Computed values

* La2AuHgSi2 (P-6m2): HSE06 hybrid DFT (remark: doubtful: it includes the strain energy of another functional's geometry) formation energy -0.77 eV/atom
* CoPd3Fe3 (R3m): SevenNet-0 (machine-learned potential) volume 13.5 Å³/atom
* Cr₂Te₂BrI (Pmm2), opposite spins on successive (010) layers: r2SCAN+rVV10 density of states within about 0.4 eV of the Fermi level 0.211 states/eV per atom, largest spin moment on one atom 3.275 μB, energy relative to the ferromagnetic start 70.54 meV per Cr atom
* lutetium(III) oxide (Cmcm): r2SCAN meta-GGA longest distance from Lu to its first shell of neighbours 2.674 Å
* MnNi₆Ga (P4/mmm), -2.4% uniaxial deformation along [001], cell otherwise fixed: WC density of states within about 0.2 eV of the Fermi level 0.914 states/eV per atom, spin polarisation near the Fermi level -15.76 %, largest spin moment on one atom 2.901 μB
* Pb₂La₂ZnW₂O₁₂ (R3̄): HSE06 hybrid DFT density 8.751 g/cm³, mean distance to the nearest neighbour 2.048 Å, lattice constant a 5.664 Å, lattice constant c 26.99 Å, mean distance from the Pb site to its 6 nearest neighbours 2.567 Å
* SrMgGa₄ (P6̄m2): DFT-LDA formation energy -0.37 eV/atom
* MnFeCo₃PtNi₂ (P2/m), biaxial ε∥ = +2.4%, (001) plane: r2SCAN meta-GGA calculated band gap 0.00 eV